First-principles data

SiO2 on the polar faces of 4H-SiC, O atom (bonded to 2 Si at 1.61 to 1.62 Å with an angle of 156°; 3.1 Å from the defect's centre; 2.0 Å into the amorphous SiO2 from the interface at the C face (000-1) of 4H-SiC) at a C dangling bond (backed by three Si) with P in place of the C (charge 0; 0.3 Å into the 4H-SiC from the interface at the C face (000-1) of 4H-SiC) in a stack / PBEsol ΔSCF on HSE06 geometries (remark: atoms' shifts narrowly missed their lab check; one small model of the interface) / oxygen 1s binding energy minus its average over the interior of the amorphous SiO2 lacking the defect -0.37 eV / initial-state O 1s CLS vs. the mean line of the defect-free a-SiO2 interior 0.07 eV / core-hole relaxation contribution to the O 1s chemical shift vs. the defect-free a-SiO2 interior average -0.44 eV
rutile TiO2 in P42/mnm, Ir on Ti's site, charge -1, atom: O with 2 Ti at 1.93 Å and 1 Ir at 2.00 Å, 2.0 Å from the defect / HSE06 ΔSCF on r2SCAN geometries (remark: such values missed their lab check) / O 1s core-electron binding energy shift (ΔCEBE) relative to the pristine lattice 0.21 eV
amorphous HfO2 on an amorphous InGaZnO4 substrate, O atom (bonded to 3 Ga at 1.87 to 1.92 Å; 3.0 Å from the defect's centre; 4.6 Å into the amorphous InGaZnO4 from the other interface) at an O vacancy (charge +2; 6.5 Å into the amorphous InGaZnO4 from the interface) in a stack / HSE06 ΔSCF (remark: atoms' shifts narrowly missed their lab check; one small model of the interface) / XPS binding-energy shift of O 1s from the same atom's defect-free value 0.26 eV
4H-CSi in P63mc, #186, oxygen–aluminum defect pair (O_C–Al_Si), 4H polytype, charge +1, on the Si site with 4 C at 1.88 to 1.89 Å and the C site with 4 Si at 1.88 to 1.90 Å, atom: O with 3 Si at 1.95 to 1.97 Å and 1 Al at 2.07 Å, part of the defect / r2SCAN ΔSCF (remark: such values missed their lab check) / O 1s binding energy minus that of oxygen substituting for carbon in charge state +2 -0.38 eV / initial-state O 1s binding-energy shift with respect to the O_C defect with charge +2 -0.60 eV / O 1s XPS shift due to final-state effects (referenced to oxygen substituting for carbon in the +2 charge state) 0.22 eV
SiO2 on Si0.75Ge0.25(110) pseudomorphic to Si, O atom (bonded to 2 Si at 1.60 to 1.67 Å with an angle of 140°; 3.3 Å from the defect's centre; 0.4 Å into the amorphous SiO2 from the interface) at a Si dangling bond (backed by three Si, a centre of the Pb family) (charge -1; 0.6 Å into the Si0.75Ge0.25 from the interface) in a stack / PBEsol ΔSCF on HSE06 geometries (remark: atoms' shifts narrowly missed their lab check; one small model of the interface) / XPS binding-energy shift of O 1s from the same atom's defect-free value -0.46 eV / initial-state component of the O 1s CLS vs. the same atom in the defect-free cell -0.47 eV / final-state relaxation contribution to the O 1s BE shift vs. the same atom with no defect 0.01 eV
amorphous Ga-Zn oxide (Ga:Zn = 1:5), O atom (neighbours Ga at 1.92 Å (which has 4 O), Zn at 1.97 Å (4 O), Zn at 2.05 Å (4 O), Zn at 2.13 Å (3 O); 2.51 Å from the defect) at an O vacancy holding one H (charge -1; as H on metal; the missing O was bonded to 1 Ga and 3 Zn; nearest metals Ga at 1.6 Å, Zn at 1.8 Å, Zn at 2.1 Å, Zn at 2.7 Å and Ga at 3.2 Å) / r2SCAN ΔSCF (remark: not checked against measurements; a learned potential made the glass; metals trap two of the electrons, and in HSE06 such forms are almost never as stable as charge +1; without the cell's charged background, about 0.2 eV higher per unit of positive charge) / O 1s XPS binding energy shift vs. the mean over O atoms in the defect-free film 0.24 eV
amorphous mixed oxide of indium, gallium and zinc in the atomic proportions 2:3:1, O atom (of those within 4 Å) whose 1s level changes most at an O vacancy (charge +2) / r2SCAN ΔSCF (remark: not checked against measurements; a learned potential made the glass; without the cell's charged background, about 0.2 eV higher per unit of positive charge; some sites include a lasting rearrangement of the glass) / mean shift in O 1s core-electron binding energy (ΔCEBE) across the 4 sites whose first coordination shell is 1 In, 2 Ga and 1 Zn, measured from the O average in the defect-free film 0.39 eV
amorphous Al2O3 on an amorphous InGaZnO4 substrate, O atom (bonded to 3 Al at 1.76 to 1.89 Å; 2.7 Å from the defect's centre; 2.4 Å into the amorphous Al2O3 from the interface) at an O vacancy (charge +2; 2.0 Å into the amorphous Al2O3 from the interface) in a stack / PBEsol ΔSCF on HSE06 geometries (remark: atoms' shifts narrowly missed their lab check; one small model of the interface; includes a wider rearrangement of the stack) / oxygen 1s binding energy minus its average over the interior of the amorphous Al2O3 lacking the defect -0.08 eV / initial-state O 1s CLS vs. the mean line of the defect-free a-Al2O3 interior -0.01 eV / core-hole relaxation contribution to the O 1s chemical shift vs. the defect-free a-Al2O3 interior average -0.07 eV
amorphous mixed oxide of indium, gallium and zinc in the atomic proportions 5:1:6, O atom (neighbours Ga at 1.92 Å (which has 5 O), Zn at 2.02 Å (4 O), In at 2.20 Å (4 O), In at 2.21 Å (6 O); 3.21 Å from the defect) at an O vacancy holding one H (charge -1; as H on metal; the missing O was bonded to 2 In and 2 Zn; nearest metals Zn at 1.8 Å, In at 1.9 Å, In at 1.9 Å, Zn at 2.5 Å and Zn at 3.1 Å) / LAK ΔSCF on r2SCAN geometries (remark: not checked against measurements; a learned potential made the glass; the structure isn't a minimum in HSE06; metals trap two of the electrons, and in HSE06 such forms are almost never as stable as charge +1; without the cell's charged background, about 0.2 eV higher per unit of positive charge) / O 1s XPS binding energy shift vs. the mean over O atoms in the defect-free film 0.76 eV
alpha-OSn in P4/nmm, #129, vacancy–yttrium defect pair (V_Sn–Y_Sn), charge -1, atom: O with 2 Sn at 2.12 to 2.25 Å, 1 Y at 2.18 Å and 1 O at 2.62 Å, part of the defect / r2SCAN ΔSCF (remark: such values missed their lab check) / O 1s core-electron binding energy shift (ΔCEBE) relative to the pristine lattice -0.81 eV / O 1s BE shift due to initial-state effects, relative to the perfect lattice -0.90 eV / screening contribution to the O 1s binding-energy shift with respect to the pristine crystal 0.09 eV
amorphous Hf0.5Zr0.5O2 on an amorphous SiO2 substrate, O atom (bonded to 2 Hf at 2.05 to 2.21 Å and 2 Zr at 2.14 to 2.83 Å; 4.9 Å from the defect's centre; 2.8 Å into the amorphous Hf0.5Zr0.5O2 from the interface) at an O vacancy (charge +2; 5.6 Å into the amorphous Hf0.5Zr0.5O2 from the interface) in a stack / PBEsol ΔSCF on HSE06 geometries (remark: atoms' shifts narrowly missed their lab check; one small model of the interface; includes a wider rearrangement of the stack) / XPS binding-energy shift of O 1s from the same atom's defect-free value 0.24 eV / initial-state component of the O 1s CLS vs. the same atom in the defect-free cell 0.32 eV / final-state relaxation contribution to the O 1s BE shift vs. the same atom with no defect -0.08 eV
amorphous SiO2 with 4.1 OH per nm², O atom (in C2H7O3Si; bonded to C and Si; accepting an H bond from O) of the adsorbed product of the step O-Si(OMe)3* + H2O → O-Si(OH)(OMe)2* + MeOH (earlier: Si(OMe)4 binds at O-H and loses OMe as MeOH), coverage 0.69 per nm² / HSE06 ΔSCF on r2SCAN+rVV10 geometries (remark: not checked against measurements; one small patch, and a learned potential made the glass; the surface is metastable, as it has a lower form; the product may have lower forms) / core-level O 1s binding-energy shift (relative to O bonded to C and Si in gaseous Si(OMe)4) 0.35 eV
non-crystalline In-Ga oxide of metal composition In:Ga = 2:1, O atom (of a hydroxyl; neighbours In at 2.21 Å (which has 6 O), In at 2.27 Å (5 O), In at 2.33 Å (5 O); H at 0.973 Å; 0.97 Å from the defect) at interstitial H (charge -1; as a hydroxyl; nearest metals In at 2.6 Å, In at 2.6 Å, In at 2.8 Å, In at 2.9 Å and In at 3.3 Å) / LAK ΔSCF on r2SCAN geometries (remark: a learned potential made the glass; metals trap two of the electrons, and in HSE06 such forms are almost never as stable as charge +1; without the cell's charged background, about 0.2 eV higher per unit of positive charge) / O 1s XPS binding energy shift vs. the mean over O atoms in the defect-free film 1.61 eV
non-crystalline In-Ga oxide of metal composition In:Ga = 1:2, O atom (of a hydroxyl; neighbours Ga at 1.95 Å (which has 5 O), Ga at 2.06 Å (5 O), In at 2.39 Å (6 O); H at 0.973 Å; 0.97 Å from the defect) at interstitial H (charge +1; as a hydroxyl; nearest metals Ga at 2.3 Å, Ga at 2.4 Å, In at 2.8 Å, Ga at 3.0 Å and Ga at 3.0 Å) / r2SCAN ΔSCF (remark: a learned potential made the glass; without the cell's charged background, about 0.2 eV higher per unit of positive charge) / O 1s XPS binding energy shift vs. the mean over O atoms in the defect-free film 1.65 eV
amorphous HfO2 on an amorphous In2O3 substrate, O atom (bonded to 1 S at 1.64 Å and 2 Hf at 2.10 to 2.29 Å; bonded to the added S; 1.7 Å into the amorphous HfO2 from the interface) at an O vacancy with added S (charge +2; 2.6 Å into the amorphous HfO2 from the interface) in a stack / r2SCAN ΔSCF on HSE06 geometries (remark: atoms' shifts narrowly missed their lab check; one small model of the interface; includes a wider rearrangement of the stack) / XPS binding-energy shift of O 1s from the same atom's defect-free value 2.43 eV
amorphous mixed oxide of indium, gallium and zinc in the atomic proportions 4:1:1, O atom (neighbours In at 2.03 Å (which has 5 O), In at 2.11 Å (5 O), In at 2.19 Å (4 O); 2.59 Å from the defect) at an O vacancy (charge +2; the missing O was bonded to 3 In; nearest metals In at 2.3 Å, In at 2.5 Å, In at 2.8 Å, In at 3.0 Å and In at 3.1 Å) / r2SCAN ΔSCF (remark: not checked against measurements; a learned potential made the glass; without the cell's charged background, about 0.2 eV higher per unit of positive charge) / O 1s XPS binding energy shift vs. the mean over O atoms in the defect-free film -0.31 eV
Si4O5N2 on Si(001), O atom (bonded to 2 Si at 1.62 to 1.64 Å with an angle of 167°; 5.4 Å from the defect's centre; 0.5 Å into the amorphous Si4O5N2 from the interface) at an N vacancy (charge 0; spin moment 1 μB; 1.6 Å into the amorphous Si4O5N2 from the interface) in a stack / PBEsol ΔSCF on HSE06 geometries (remark: atoms' shifts narrowly missed their lab check; one small model of the interface; the mean of any spin-split line; the carrier is trapped on other atoms nearby) / oxygen 1s binding energy minus its average over the interior of the amorphous Si4O5N2 lacking the defect -0.93 eV
Si0.5Ge0.5(100)-(2×1), with one Cl on each dimer atom, O atom (in Cl2MoO2; bonded to Mo) of reacted MoO2Cl2 (turned into Cl3MoO2 (with Cl from the slab, on Si)), coverage 0.82 per nm² / r2SCAN ΔSCF on r2SCAN+rVV10 geometries (remark: not checked against measurements; one random arrangement of the alloy; other products may be lower; less sure, as electrons probably drifted into a level that the hole pulls down) / O 1s binding energy minus that of O bonded to Mo in gaseous MoO2Cl2 -1.53 eV / final-state component ΔE_final of the O 1s shift from O bonded to Mo in MoO2Cl2 gas -2.47 eV
m-phase HfO2(001) on an amorphous SiO2 layer, O atom (bonded to 1 Si at 1.62 Å and 2 Hf at 2.08 to 2.48 Å; 2.8 Å from the defect's centre; 0.2 Å into the monoclinic HfO2 from the interface) at an O vacancy (charge 0; 0.6 Å into the amorphous SiO2 from the interface) in a stack / PBEsol ΔSCF on HSE06 geometries (remark: atoms' shifts narrowly missed their lab check; one small model of the interface) / O 1s XPS peak shift on the binding-energy scale, measured from the mean position inside the defect-free monoclinic-phase HfO2 0.37 eV / initial-state contribution to the O 1s core-level shift relative to the average line inside defect-free monoclinic HfO2 -0.17 eV / final-state component of the O 1s CLS vs. the mean line in the interior of pristine m-HfO2 0.54 eV
model 2 of the amorphous SiO2/amorphous InGaZnO4 heterostructure, O atom (bonded to 1 Si at 1.67 Å, 1 Zn at 1.89 Å and 1 In at 2.08 Å; 2.6 Å from the defect's centre; 0.5 Å into the amorphous SiO2 from the interface) at an O vacancy with added 2 F (charge 0; 1.8 Å into the amorphous SiO2 from the interface) in a stack / r2SCAN ΔSCF on HSE06 geometries (remark: atoms' shifts narrowly missed their lab check; one small model of the interface; includes this model's interface dipole) / oxygen 1s binding energy minus its average over the interior of the amorphous InGaZnO4 lacking the defect 0.57 eV
HfZrO4 (hafnium zirconium oxide) in Pc, #7, lanthanum–fluorine defect pair (La_Hf–F_O), polar orthorhombic phase, Hf and Zr in alternate (001) planes, charge -2, on the O site with 2 Zr at 2.04 to 2.16 Å and 1 Hf at 2.13 Å, atom: O with 2 Zr at 2.06 to 2.29 Å, 1 Hf at 2.18 Å and 1 La at 2.30 Å, 2.3 Å from the defect / r2SCAN ΔSCF (remark: such values missed their lab check) / ΔEB(O 1s) relative to the same site in the perfect lattice -0.64 eV / O 1s core-level binding energy shift relative to the average over O sites in the perfect crystal -0.43 eV / initial-state O 1s binding-energy shift with respect to the corresponding site in the pristine crystal -0.58 eV / final-state contribution to the O 1s core-level shift relative to the same site in the perfect crystal -0.06 eV
hydroxylated wurtzite ZnO(0001), with 5.6 bridging OH per nm², O atom (bonded to C, and to Zn of the surface; O-C 1.17 Å, O-surface Zn 2.27 Å) of intact adsorbed Mo(CO)6, coverage 0.92 per nm² / r2SCAN ΔSCF on r2SCAN+rVV10 geometries (remark: not checked against measurements; the slab has an unscreened polarization field; a bond of the surface opens) / ΔEB(O 1s) vs. O bonded to C in gas-phase molybdenum hexacarbonyl -3.65 eV / initial-state part of the O 1s shift (relative to O bonded to C in gaseous hexacarbonylmolybdenum) -2.20 eV / final-state (screening) part of the O 1s shift (relative to O bonded to C in gaseous hexacarbonylmolybdenum) -1.45 eV
amorphous ZrO2 on an amorphous Al2O3 substrate, O atom (bonded to 3 Zr at 2.00 to 2.21 Å; 4.8 Å from the defect's centre; 2.4 Å into the amorphous ZrO2 from the interface) at interstitial H (charge -1; 4.0 Å into the amorphous ZrO2 from the interface) in a stack / PBEsol ΔSCF on HSE06 geometries (remark: atoms' shifts narrowly missed their lab check; one small model of the interface; includes a wider rearrangement of the stack) / XPS binding-energy shift of O 1s from the same atom's defect-free value -0.46 eV / initial-state component of the O 1s CLS vs. the same atom in the defect-free cell -0.48 eV / final-state relaxation contribution to the O 1s BE shift vs. the same atom with no defect 0.02 eV
non-crystalline In2O3, O atom (neighbours In at 2.11 Å (which has 6 O), In at 2.14 Å (5 O), In at 2.15 Å (6 O), In at 2.25 Å (6 O)), melt-quench model no. 6, without defects / HSE06 ΔSCF on r2SCAN geometries (remark: not checked against measurements; a learned potential made the glass) / O 1s XPS binding energy shift vs. the mean over O atoms in the defect-free film 0.44 eV
clean Mo(110) surface, O atom (bonded to C and Hf, and to Mo of the surface) of intact adsorbed Hf(MeCp)2Me(OMe), surface concentration Γ = 0.65 nm⁻² / r2SCAN ΔSCF on r2SCAN+rVV10 geometries (remark: not checked against measurements; partly dissociated, with a bond stretched by over 18%; at best metastable, as a reacted form is lower) / core-level O 1s binding-energy shift (relative to O bonded to C and Hf in gaseous Hf(MeCp)2Me(OMe), after adding the adsorbate-free surface's work function) 0.33 eV / initial-state part of the O 1s shift (relative to O bonded to C and Hf in gaseous Hf(MeCp)2Me(OMe), after adding the adsorbate-free surface's work function) 2.57 eV / final-state (screening) part of the O 1s shift (relative to O bonded to C and Hf in gaseous Hf(MeCp)2Me(OMe), after adding the adsorbate-free surface's work function) -2.24 eV
non-crystalline In-Ga oxide of metal composition In:Ga = 3:1, O atom (neighbours In at 2.05 Å (which has 4 O), In at 2.11 Å (6 O), In at 2.13 Å (4 O); 2.97 Å from the defect) at an O vacancy with one H 3.7 Å away (charge -1; as H on metal; the missing O was bonded to 2 In and 1 Ga; the metals nearest to the vacant site are In at 2.0 Å, In at 2.0 Å, In at 3.4 Å, In at 3.4 Å and In at 3.5 Å) / LAK ΔSCF on r2SCAN geometries (remark: not checked against measurements; a learned potential made the glass; metals trap two of the electrons, and in HSE06 such forms are almost never as stable as charge +1; without the cell's charged background, about 0.2 eV higher per unit of positive charge) / O 1s XPS binding energy shift vs. the mean over O atoms in the defect-free film -0.72 eV
non-crystalline Ga-Zn oxide of metal composition Ga:Zn = 5:1, O atom (of a hydroxyl; neighbours Ga at 1.89 Å (which has 4 O), Zn at 2.02 Å (4 O), Zn at 2.20 Å (5 O); H at 1.007 Å; 1.01 Å from the defect) at interstitial H (charge +1; as a hydroxyl; nearest metals Ga at 2.4 Å, Zn at 2.5 Å, Zn at 2.5 Å, Ga at 2.6 Å and Ga at 2.8 Å) / r2SCAN ΔSCF (remark: a learned potential made the glass; without the cell's charged background, about 0.2 eV higher per unit of positive charge) / O 1s XPS binding energy shift vs. the mean over O atoms in the defect-free film 1.20 eV
amorphous mixed oxide of indium, gallium and zinc in the atomic proportions 1:1:2, O atom (of a hydroxyl; neighbours Zn at 1.97 Å (which has 4 O), Zn at 2.00 Å (4 O), Zn at 2.38 Å (4 O); H at 0.982 Å; 0.98 Å from the defect) at interstitial H (charge +1; as a hydroxyl; nearest metals Zn at 2.3 Å, Zn at 2.4 Å, Ga at 2.8 Å, Zn at 3.1 Å and Ga at 3.2 Å) / LAK ΔSCF on r2SCAN geometries (remark: a learned potential made the glass; without the cell's charged background, about 0.2 eV higher per unit of positive charge) / O 1s XPS binding energy shift vs. the mean over O atoms in the defect-free film 1.17 eV
sapphire (Al2O3), lanthanum–hafnium defect pair (La_Al–Hf_Al), charge +1, atom: O with 3 Al at 1.85 to 2.03 Å and 1 Hf at 2.01 Å, 2.0 Å from the defect / HSE06 ΔSCF on r2SCAN geometries (remark: such values missed their lab check) / O 1s core-electron binding energy shift (ΔCEBE) relative to the pristine lattice 0.48 eV
Si(001) with an overlayer of HfO2, O atom (bonded to 3 Hf at 2.01 to 2.25 Å; 0.4 Å from the defect's centre; 5.1 Å into the amorphous HfO2 from the interface) at an O vacancy (charge +2; 5.3 Å into the amorphous HfO2 from the interface) in a stack / HSE06 ΔSCF (remark: atoms' shifts narrowly missed their lab check; one small model of the interface; includes a wider rearrangement of the stack; atoms move off their sites; the defect has rebonded away from its first site; not converged with the cell's size) / oxygen 1s binding energy minus its average over the interior of the amorphous HfO2 lacking the defect 0.48 eV
cubic O3Y2 in Ia-3, #206, vacancy–hafnium defect pair (V_Y–Hf_Y), charge -2, on the Y site with 6 O at 2.28 Å and the Y site with 6 O at 2.25 to 2.33 Å, atom: O with 1 Hf at 2.07 Å, 2 Y at 2.18 to 2.19 Å and 1 O at 2.69 Å, 2.1 Å from the defect / PBEsol ΔSCF on r2SCAN geometries (remark: such values missed their lab check) / O 1s core-electron binding energy shift (ΔCEBE) relative to the pristine lattice -0.76 eV
amorphous phase of InGaZnO4 (3 K/ps quench), O atom (neighbours Ga at 1.77 Å (which has 3 O), Zn at 1.96 Å (4 O), In at 2.19 Å (5 O); 3.48 Å from the defect) at an O vacancy (charge +2; the missing O was bonded to 1 Ga and 2 Zn; nearest metals Zn at 2.2 Å, Ga at 2.7 Å, Zn at 2.8 Å, Zn at 3.0 Å and Ga at 3.5 Å) / HSE06 ΔSCF on r2SCAN geometries (remark: not checked against measurements; a learned potential made the glass; includes a lasting rearrangement of the glass; without the cell's charged background, about 0.2 eV higher per unit of positive charge) / O 1s XPS binding energy shift vs. the mean over O atoms in the defect-free film 0.65 eV